Calculated properties

Crystal	Space group	Case	Theory	Remark	Result
gas-phase silyl group transfer between InF₃ and SiHCl₃ producing In(SiCl₃)F₂ and HF	-	-	ωB97M-V//ωB97X-D3(BJ)	not checked against measurements	reaction enthalpy at 298 K 0.1 kJ/mol; Gibbs energy of reaction at 100 °C and 1 bar 4.8 kJ/mol; Gibbs energy of reaction at 200 °C and 1 bar 7.0 kJ/mol; Gibbs energy of reaction at 300 °C and 1 bar 9.2 kJ/mol; Gibbs energy of reaction at 400 °C and 1 bar 11.4 kJ/mol
Pca2_1 HfO₂ (001) slab in vacuum (6 cation layers)	-	polar axis c, 1×2 cell, with 2 × (OH⁻ added on the positive face and H⁺ added on the negative face), doped with 2 N for O and 1 O vacancy per 52 Å² cell, dopants in the middle layers	r2SCAN+rVV10	not checked against measurements; the doped film is only metastable; sensitive to the arrangement of H; the k-mesh can miss a band edge	ionisation energy (polarization's positive face) 5.70 eV; ionisation energy (polarization's negative face) 4.93 eV; electron affinity (polarization's positive face) 2.31 eV; electron affinity (polarization's negative face) 1.54 eV; theoretical band gap (counting any surface states) 3.39 eV
gas-phase reaction RuH₂Cl₂ + H₂ → RuH₃Cl + HCl	-	-	collision-limit rate theory on r2SCAN-D4//ωB97X-D3(BJ)	the same calculation in ωB97M-V missed its lab check on rates; no saddle was found, and the real rate may be far lower; a species has a lower, rearranged form; the pair may lose H2 instead; needs a change of spin, so may be far slower; a species is a high-lying singlet, not what would really form	log10 of an upper bound on the rate constant in cm³ molecule⁻¹ s⁻¹ (100 °C, singlet path, high-pressure limit) -27.7; log10 of an upper bound on the rate constant in cm³ molecule⁻¹ s⁻¹ (200 °C, singlet path, high-pressure limit) -23.5; log10 of an upper bound on the rate constant in cm³ molecule⁻¹ s⁻¹ (300 °C, singlet path, high-pressure limit) -20.9; log10 of an upper bound on the rate constant in cm³ molecule⁻¹ s⁻¹ (400 °C, singlet path, high-pressure limit) -19.0
reaction Ru(acac)2(CO)2* + O* → Ru(CH3C(O)CHC(CH2)O)(acac)(CO)2* + OH* on Ru(0001) precovered with 7.5 O per nm²	-	1.59 nm² cell, acac: acetylacetonate	harmonic transition-state theory on r2SCAN+rVV10//rev-vdW-DF2	the same calculation in rev-vdW-DF2 missed its lab check on clean surfaces' barriers; may be too fast, as any rise to the separated fragments isn't counted	log10 of the forward rate constant in s⁻¹ (200 °C, per site at unit coverages) 3.1; log10 of the forward rate constant in s⁻¹ (300 °C, per site at unit coverages) 4.8; log10 of the forward rate constant in s⁻¹ (400 °C, per site at unit coverages) 6.0
otherwise clean Si₀.₅Ge₀.₅(001)(2×1) of an unrelaxed epilayer lattice-locked to silicon, −2.0% biaxial strain	-	reaction SiH2Cl* → SiH2* + Cl* (decomposition of an adsorbed fragment; the group's Cl moves to a surface Si atom that is three or more bonds from its site, and its Si atom bonds to a surface Si atom that is two bonds from its site) at the two atoms of one dimer (Si-SiH2Cl and Si-Cl), 2.36 nm² cell	transition-state theory on rev-vdW-DF2//r2SCAN+rVV10	r2SCAN+rVV10 missed its lab check on barriers; a state with two lone dangling bonds may have a lower, spin-polarized form; one random arrangement of the alloy; the reference surface relaxed to a lower form	log10 of the rate constant of crossing the barrier in s⁻¹ (400 °C) 7.9; log10 of the rate constant of crossing the barrier in s⁻¹ (600 °C) 8.8; log10 of the rate constant of crossing the barrier in s⁻¹ (800 °C) 9.4; log10 of the rate constant of crossing the barrier in s⁻¹ (1000 °C) 9.8
3C-carborundum	F-43m	P–vacancy defect pair (PSi–VSi), 3C polytype, charge -1, Cs symmetry, local vibrational mode: the highest of 3, mainly a stretch of C-P	DFT (r2SCAN)	may lie within the host's longitudinal optical band	share of the mode's kinetic energy (on a C 1.70 Å from the defect's P) 0.69; share of the mode's kinetic energy (on the defect's P) 0.13
germanium replacing one silicon atom in the outermost layer of the (0001) surface of Ti₅Si₃ terminated by silicon and titanium	-	-	BEEF-vdW on rescaled rev-vdW-DF2 geometries	the same calculation in rev-vdW-DF2 missed its lab check on pure metals; reference state: run without spin, though it may be magnetic	segregation energy (from the like site 5.1 Å deep, negative if this site is favored) -0.45 eV
(101) surface of α-cristobalite SiO₂ with 4.9 Q³ silanols/nm²	-	band of the Hf-O stretch of OH bonded to Hf (the 3rd highest in wavenumber of 3 such; 2 modes per cell) at the reacting site after the step O-HfCl(OH)2* + H2O → O-Hf(OH)3* + HCl (earlier: HfCl4 binds at O-H and loses Cl as HCl, then H2O replaces the grafted group's Cl with OH, releasing HCl (twice)), 1.6 nm² cell	r2SCAN+rVV10	such values missed their lab check in r2SCAN+rVV10; the product may have lower forms; less sure, as it couples to atoms that were held	harmonic wavenumber (intensity-weighted mean) 552 cm-1
the reaction Ir(MeCp)(chd)* → Ir(cyclo[C(CH2)CHCHCHCH])(chd)* + H* on Ir(211) precovered with 7.7 CO per nm²	-	1.82 nm² cell, chd: 1,3-cyclohexadiene	RPBE//rev-vdW-DF2	it binds differently on the clean surface	energy of the transition state less that on the clean surface, both relative to the gas 4.63 eV
clean β-Ga₂O₃(010) slab	-	F atom (bonded to Ga of the surface) of reacted MoF6 (split into F4Mo (on Ga and O) and 2 × F (on Ga)), coverage 0.73 per nm²	r2SCAN on r2SCAN+rVV10 geometries	the surface is metastable, as it has a lower form; other products may be lower	Bader charge of F (ground state) -0.74 e; Bader charge of F (with the core hole, counting its charge) 0.02 e; adsorbate's gain of Bader electrons with the core hole (which overstates the charge transfer) 0.22
amorphous In-Zn oxide (In:Zn = 1:5)	-	O atom (bonded to 2 In and 2 Zn; 3.57 Å from the defect) at an O vacancy (charge 0; the missing O was bonded to 1 In and 3 Zn; nearest metals In at 2.1 Å, Zn at 2.2 Å, Zn at 2.5 Å, Zn at 2.7 Å and Zn at 3.1 Å)	LAK on r2SCAN geometries	such values missed their lab check; a learned potential made the glass; it may ionize in a larger cell	quadrupole coupling C_Q of ¹⁷O 2.42 MHz
amorphous InGaZnO4 with 6.9 OH per nm²	-	band of the bend of OH bonded to Al, Ga and In (the higher in wavenumber of 2 such; one mode per cell) at the reacting site after the step O-H* + O-AlMe2* → (O)2AlMe* + CH4 (earlier: AlMe3 monomer binds at O-H and loses Me as CH4), 1.2 nm² cell	DFT (PBEsol)	such values missed their lab check in r2SCAN+rVV10; one small patch, and a learned potential made the glass; another conformer than in r2SCAN+rVV10; the product may have lower forms	harmonic wavenumber 1152 cm-1
Ru substituting for Co at the coincidence interface of Si-terminated CoSi2(111) with Si-terminated 3C-SiC(111)	-	most stable site, one solute atom per 1.10 nm², matched at 9:13 surface cells, rotated by 13.9°, SiC strained by 1.5% and 1.5%	DFT (r2SCAN)	an idealized interface, with no sites tried inside the SiC	shortest Ru-Si distance from the solute 2.32 Å; Bader charge of the Ru solute -1.37 e; Hirshfeld magnetic moment of the Ru solute 0.00 μB; Voronoi volume of the Ru solute 13.0 Å³
rutile germanium(IV) oxide	-	N replacing O (NO), net spin 0 μB at charge +5 and 1 μB at charge +4, in a metastable form at charge +4	DFT (r2SCAN)	it has rearranged away from the named sites; the same atoms are lower as another defect; an unsure charge correction; this method missed its lab check	transition level above valence band (+5/+4) 1.27 eV; transition level below conduction band (+5/+4) 1.23 eV
the reactant complex of the gas-phase abstraction Pt(CH3)3Cp + CH3 → Pt(CH2)(CH3)2Cp + CH4	-	doublet	ωB97X-D3(BJ)	-	entropy at 298 K and 1 bar relative to the separated reactants -96.7 J/(mol K); total Hirshfeld charge on the first reactant's atoms -0.01 e; net spin population on the first reactant's atoms 0.02
bixbyite yttrium sesquioxide	-	Fe replacing Y (FeY), charge -2, spin 3/2, on the Y site with 6 O at a mean 2.28 Å, about C1 symmetry, nucleus: O with 4 Y at 2.23 to 2.29 Å, 3.57 Å from the atom with the most spin	hybrid DFT (HSE06)	-	net p spin on the atom (in its PAW sphere) -0.006 electrons
germanium (Ge)	-	Ga–O defect pair (Ga_Ge–Oᵢ), at the measured lattice, charge -1, C1 but nearly Cs symmetry, atom: the defect's O, with 2 Ge as neighbours	DFT (r2SCAN)	-	single-atom (Einstein) wavenumber (stiffest axis, with all other atoms held) 790 cm-1; single-atom (Einstein) wavenumber (middle axis, with all other atoms held) 371 cm-1; single-atom (Einstein) wavenumber (softest axis, with all other atoms held) 116 cm-1
the gas-phase ligand exchange WH3Cl2 + AlH3 → WH4Cl + AlH2Cl	-	-	transition-state theory with Eckart tunneling on r2SCAN-D4//ωB97X-D3(BJ)	not checked against measurements; in ωB97M-V at 300 °C it's limited by collisions, so only an upper bound; one step's saddle wasn't found in DFT; part of the path wasn't followed, so the barrier may be higher; overstated, as the saddle lies below the reactants; the pair may be trapped as a complex; strong spin-orbit coupling is left out	log10 of the rate constant in cm³ molecule⁻¹ s⁻¹ (100 °C, high-pressure limit) -9.4; log10 of the rate constant in cm³ molecule⁻¹ s⁻¹ (200 °C, high-pressure limit) -9.3; log10 of the rate constant in cm³ molecule⁻¹ s⁻¹ (300 °C, high-pressure limit) -9.3; log10 of the rate constant in cm³ molecule⁻¹ s⁻¹ (400 °C, high-pressure limit) -9.3
amorphous InGaZnO_x (In/Ga/Zn molar ratio 1/2/1)	-	O atom (neighbours Zn at 1.92 Å (which has 3 O), Ga at 2.00 Å (4 O), Zn at 2.10 Å (5 O), In at 2.11 Å (4 O); 2.46 Å from the defect) at an O vacancy holding one H (charge +1; as H on metal; the missing O was bonded to 1 In, 1 Ga and 1 Zn; nearest metals Ga at 1.8 Å, Zn at 2.3 Å, In at 2.6 Å, Ga at 3.2 Å and Zn at 3.3 Å)	HSE06 ΔSCF on r2SCAN geometries	not checked against measurements; a learned potential made the glass; without the cell's charged background, about 0.2 eV higher per unit of positive charge	core-level O 1s binding-energy shift (relative to its element's mean in the defect-free film) 0.65 eV
interstitial H in amorphous In-Ge oxide (In:Ge = 5:1)	-	mean over samples	HISS + transition-state theory with r2SCAN prefactors	a learned potential made the glass; the activation energy is too high, to judge by measurements on In-Ga-Zn oxides	log10 of the defect's diffusivity in cm²/s (charge +1, at 100 °C) -17.6; log10 of the defect's diffusivity in cm²/s (charge +1, at 200 °C) -14.2; log10 of the defect's diffusivity in cm²/s (charge +1, at 300 °C) -12.0; log10 of the defect's diffusivity in cm²/s (charge +1, at 400 °C) -10.5
CuAu-type In₀.₅Ga₀.₅As	-	Au replacing Ga (AuGa), net spin 0 μB at charge 0 and 1 μB at charge -1	hybrid DFT (HSE06)	the spin is unsure	mass-weighted displacement ΔQ between the charge states (0/-1) 2.11 amu^½ Å; largest displacement of an atom between the charge states (0/-1) 0.07 Å
AlSb	F-43m	recoiling Al atom, bonded to 4 Sb, 144-atom cell at 0 K, kicked along [0.27 -0.77 1], 48° from pointing at a bonded neighbour, on a line that passes 1.1 Å from the Al atom 4.2 Å ahead, one trajectory after a recoil of 9.95 eV	PBEsol on r2SCAN geometries	not checked against measurements	potential energy over the perfect crystal's (at the trajectory's highest frame) 6.98 eV
interstitial O defect in the near-interface region of a SiO₂/4H-SiC(11-20) stack	-	0.0 Å into the amorphous SiO2 from interface 1, bonded to 3 Si at charge +2, bonded to 2 Si at charge -2	DFT (r2SCAN)	one site in one model; a metastable level in HSE06; includes a wider rearrangement of the stack; the defect moves or rebonds away from this site; its depth differs with its charge; the same calculation in HSE06 missed its lab check	transition level above valence band of 4H-SiC (+2/+1) 0.91 eV; transition level above valence band of 4H-SiC (+1/0) 0.49 eV
CuAu-ordered Ga₀.₅Al₀.₅As	-	Co interstitial (Coᵢ), an ordered alloy, with the pure elements as reservoirs	r2SCAN with HSE06 band edges	a lower state may be missing; not checked against measurements	formation energy with Fermi level in mid gap 1.74 eV; most stable charge with Fermi level in mid gap 1 e